{"compound": "tetragonal In₄ZnHgIr₂", "space_group": "P4₂/m, No. 84", "system": "temperature: 600, bands: hse06, carriers: holes, doping: 19", "method": "derived from AMSET without the carriers' screening of phonons (r²SCAN's bands fitted to HSE06's, with spin-orbit coupling), and from the phonons' Boltzmann equation (r²SCAN)", "peak p-type ZT at 600 K with the lattice thermal conductivity scaled from 300 K": 1.00}